{"formula": "bare TiN(100)", "case": "RuO4 adsorbed on a full inhibitor layer of hexafluoroacetylacetone (enol) (bound by Hhfac → C5HO2F6* + ½ H2; 2.8 per nm²), less one molecule per cell,, 1.78 nm² cell", "xc": "r²SCAN+rVV10", "remark": "not checked against measurements; its electronic state is in doubt", "molecular adsorption energy (negative if bound) [eV]": -7.70}